Calculated properties

Calculations on GeSi₂N₄ (Pm) with HSE06@PBE yield a computed bandgap energy of 5.21 eV.